{"compound": "bare monoclinic HfO2(-111)", "system": "surface Hf atom (bonded to 6 O, and to O of the adsorbate; 1.3 Å below the adsorbate-free surface's top heavy atom; one of 2 alike) beside intact adsorbed hexafluoroacetylacetone (enol), coverage 0.76 per nm²", "method": "PBEsol ΔSCF on r2SCAN+rVV10 geometries", "remark": "its lab check passed, but had no case like this; its calibration, in a metal, may not carry over; at best metastable, as a reacted form is lower; less sure for a transition metal in a compound", "Hf 4f7/2 BE (vs. E_vac of the adsorbate-free surface, one-point calibration to experiment) [eV]": 21.17}